First-principles data

When Pd5Mn2Si (#55) (lattice fixed to that of Mn2Ni5Si) is calculated with PBEsol+DMFT, the largest lasting moment of a d shell in the paramagnet is 3.694 μB and the largest instantaneous moment of a d shell is 3.812 μB.
When Ni6CoSb (#123) (biaxially strained by +0.5% in the (110) plane) is calculated with PBEsol+DMFT, the largest lasting moment of a d shell in the paramagnet is 1.533 μB and the largest instantaneous moment of a d shell is 1.845 μB.
When Rh2CoFe5 (#139) is calculated with PBEsol+DMFT, the largest lasting moment of a d shell in the paramagnet is 2.491 μB and the largest instantaneous moment of a d shell is 2.737 μB.
We ran PBEsol+DMFT on Cu4AgPt2Ru (#166) (biaxially strained by +1% in the (11-20) plane) and found that its largest lasting moment of a d shell in the paramagnet is 0.817 μB, its largest instantaneous moment of a d shell is 1.684 μB and its mass enhancement of the quasiparticles is 1.424.
We ran PBEsol+DMFT on Ag2PdPtFe6 (#99) and found that its largest lasting moment of a d shell in the paramagnet is 2.701 μB and its largest instantaneous moment of a d shell is 2.848 μB.
When Ir3Fe (#221) (under uniaxial strain of +1.6% in the [001] direction) is calculated with PBEsol+DMFT, the largest lasting moment of a d shell in the paramagnet is 0.885 μB, the largest instantaneous moment of a d shell is 2.062 μB and the mass enhancement of the quasiparticles is 1.439.
When SnAu6Pd (#139) is calculated with PBEsol+DMFT, the largest lasting moment of a d shell in the paramagnet is 0.011 μB, the largest instantaneous moment of a d shell is 0.647 μB and the mass enhancement of the quasiparticles is 1.003.
We ran PBEsol+DMFT on NiPdYBaO5 (#99) (at a pressure of 7.5 GPa) and found that its largest lasting moment of a d shell in the paramagnet is 0.822 μB, its largest instantaneous moment of a d shell is 1.477 μB and its mass enhancement of the quasiparticles is 3.095.
We ran PBEsol+DMFT on RuSc2Mg (#123) and found that its largest lasting moment of a d shell in the paramagnet is 0.054 μB, its largest instantaneous moment of a d shell is 1.438 μB and its mass enhancement of the quasiparticles is 1.025.
When PdPtNi6 (#8) is calculated with PBEsol+DMFT, the largest lasting moment of a d shell in the paramagnet is 0.402 μB, the largest instantaneous moment of a d shell is 1.052 μB and the mass enhancement of the quasiparticles is 2.217.
We ran PBEsol+DMFT on Ga4Fe2Sc (#139) (at a pressure of 8 GPa) and found that its largest lasting moment of a d shell in the paramagnet is 1.143 μB, its largest instantaneous moment of a d shell is 2.001 μB and its mass enhancement of the quasiparticles is 2.804.
When NbCrMo2N4 (#164) is calculated with PBEsol+DMFT, the largest lasting moment of a d shell in the paramagnet is 1.299 μB, the largest instantaneous moment of a d shell is 2.237 μB and the mass enhancement of the quasiparticles is 1.987.
When KYCoCl6 (P312) is calculated with PBEsol+DMFT, the largest lasting moment of a d shell in the paramagnet is 2.867 μB and the largest instantaneous moment of a d shell is 2.891 μB.
We ran PBEsol+DMFT on HgFeLa2O6 (#148) and found that its largest lasting moment of a d shell in the paramagnet is 3.869 μB and its largest instantaneous moment of a d shell is 4.014 μB.
When NiCr4InSe8 (#216) (under uniaxial strain of +2.25% in the [001] direction) is calculated with PBEsol+DMFT, the largest lasting moment of a d shell in the paramagnet is 3.255 μB and the largest instantaneous moment of a d shell is 3.469 μB.
We ran PBEsol+DMFT on MoBr4 (molybdenum(IV) bromide) (#12) (uniaxial strain ∥ [001]: +1.6%, transverse dimensions constant) and found that its largest lasting moment of a d shell in the paramagnet is 0.807 μB, its largest instantaneous moment of a d shell is 1.882 μB and its mass enhancement of the quasiparticles is 1.644.
When Rh3Ru5 (#229) is calculated with PBEsol+DMFT, the largest lasting moment of a d shell in the paramagnet is 0.626 μB, the largest instantaneous moment of a d shell is 1.713 μB and the mass enhancement of the quasiparticles is 1.518.
When Pt7V (#225) is calculated with PBEsol+DMFT, the largest lasting moment of a d shell in the paramagnet is 1.364 μB, the largest instantaneous moment of a d shell is 2.257 μB and the mass enhancement of the quasiparticles is 1.447.
When CuAlCo5 (#107) (biaxially strained by +0.8% in the (001) plane) is calculated with PBEsol+DMFT, the largest lasting moment of a d shell in the paramagnet is 0.961 μB, the largest instantaneous moment of a d shell is 1.652 μB and the mass enhancement of the quasiparticles is 2.404.
We ran PBEsol+DMFT on VHf2S2Se4 (#8) (biaxially strained by -1% in the (001) plane) and found that its largest lasting moment of a d shell in the paramagnet is 1.156 μB, its largest instantaneous moment of a d shell is 2.009 μB and its mass enhancement of the quasiparticles is 1.911.
We ran PBEsol+DMFT on Ni2Pt3Fe4 (#12) (lattice fixed to that of Fe4Pt3Pd2) and found that its largest lasting moment of a d shell in the paramagnet is 2.673 μB and its largest instantaneous moment of a d shell is 2.873 μB.
We ran PBEsol+DMFT on Mn2Co2Ni5 (C2/m) and found that its largest lasting moment of a d shell in the paramagnet is 3.064 μB and its largest instantaneous moment of a d shell is 3.354 μB.
When Co2AuSn (P4/mmm) (+1% biaxial strain in the (100) plane) is calculated with PBEsol+DMFT, the largest lasting moment of a d shell in the paramagnet is 0.626 μB, the largest instantaneous moment of a d shell is 1.500 μB and the mass enhancement of the quasiparticles is 2.082.
We ran PBEsol+DMFT on CuLaN3 (#166) (lattice fixed to that of LaCuO3) and found that its largest lasting moment of a d shell in the paramagnet is 0.014 μB, its largest instantaneous moment of a d shell is 0.674 μB and its mass enhancement of the quasiparticles is 1.003.